{"formula": "SnPb3SeTe3", "sg": "#123", "xc": "PBEsol", "volume [Å^3/atom]": 31.6}
{"formula": "Zn2PdPt3Y2", "sg": "#156", "xc": "r2SCAN", "volume [Å^3/atom]": 18.5}